Computed values

At the r2SCAN+rVV10 level, a free-standing (-111) film of 6 cation layers cut from monoclinic (P21/c) ZrO2 (bare, doped with 1 Al for Zr and 1 F for O per 44 Å² cell, dopants in the second cation layer) (remark: not checked against measurements) shows a solution energy per Al, taking up corundum and HF and giving off monoclinic ZrO$_{2}$ and H$_{2}$O of 0.230 eV per Al and a doping-induced change in the vacuum level difference (dopant-side surface minus opposite surface) of 0.05 eV.